[DFT (r2SCAN)] Ti₃N₂ (011̄5) surface (space group #167): surface energy per unit area = 2.60 J m-2